Simulation summary

crystal & symmetry & system & functional & remark & net moment [μB/atom] \\
\hline
CrNi6Al & P4/mmm & on the lattice of CrNi6Sn & MS0 & - & 0.63 \\
FeCo3Ge & Cmcm & at 4 GPa & r²SCAN+rVV10 & - & 1.49 \\
TiHf2VO8 & C222 & -1% biaxial strain in the (100) plane & GGA-PBEsol & - & 0.08 \\
Co3Cu & P-6m2 & -1.6% biaxial strain in the (0001) plane & rSCAN & - & 1.29 \\
Co3Ni7 & Amm2 & +1% uniaxial strain along [100] & rMS-RPBEl & - & 1.01 \\
Ti3Ta2AlC2 & P3m1 & on the lattice of Zr3Ta2AlC2 & r²SCAN & - & 0.12 \\
Mn3FeNi4 & P4/mmm & - & HSE06 & - & 2.35 \\
C4H12Br4CuN2 & C2/c & at 6 GPa & LDA & - & 0.04 \\
TaMn2In & P4/mmm & - & GGA-PBEsol & doubtful & 0.71 \\
Co2Ru4Ni6Cu3 & C2/m & -0.75% uniaxial strain along [010] & HSE12 & - & 0.89 \\
LaNd2SnO & P4/mmm & - & PBEsol+SOC & - & 1.56 \\
NaMnO2 & P-1 & on the lattice of AgMnO2 & GGA-PBEsol & - & 0.00 \\
VTiNbS6 & R3 & - & TASK & - & 0.22 \\
C10H14N4NiO10 & P-1 & - & rVV10 & - & 0.05 \\
CeLi2In & P4/mmm & P4/mmm order with 67% unlike pairs & GGA-PBEsol & - & 0.29 \\
TaOsAgO6 & P312 & - & LDA & - & 0.12 \\
TiMnRh2 & P4/mmm & - & LDA & not the ground state; doubtful: it relaxed to a cell whose proportions differ from the given one's by over 8% & 0.70 \\
ZrV2O6 & Cm & spins up-up-down & r²SCAN-L & - & 0.08 \\
Mg2MnWO6 & P21/c & spins alternating (001) planes & PBEsol+U & - & 0.00 \\
Fe4CoPt3B4 & Amm2 & - & SOGGA & - & 0.87 \\
TiNbMo2O6 & R3 & - & GGA-PBEsol & - & 0.07 \\
La2NiAlO6 & R-3 & spins alternating (10-11) planes & HSE06 & - & 0.00 \\
CrV2Te4 & C2/m & - & r²SCAN & - & 0.30 \\
ZrNi8 & I4/mmm & spins alternating (001) planes & GGA-PBEsol & - & 0.00 \\
Ba2FeTaO6 & Fm-3m & P4/mmm order with 100% unlike pairs & mBEEF & not the ground state & 0.50 \\
SrMn2Te3 & P-3m1 & - & optB88-vdW & not the ground state & 1.64 \\
V5Te4 & I4/m & at 1.5 GPa & r²SCAN & doubtful & 0.95 \\
Na3Mn2BiO6 & C2/m & at 5 GPa & PBEsol+U & - & 0.00 \\
IrCo2 & P-3m1 & - & r²SCAN+rVV10 & - & 0.00 \\
ZrNb2VN4 & P2/m & spins alternating (100) planes & HSE06 & - & 0.00 \\
VW3Se7Te & P3m1 & - & r²SCAN+rVV10 & - & 0.08 \\
RbMnSb & P4/nmm & - & PBEsol+U+SOC & - & 0.00 \\